DFT results

Cu (111), bare, methanethiol adsorbed, 0.88 nm² supercell / r2SCAN+rVV10 / shortest distance from the molecule's S to the surface's Cu 2.33 Å / net Bader charge of the adsorbed molecule 0.09 e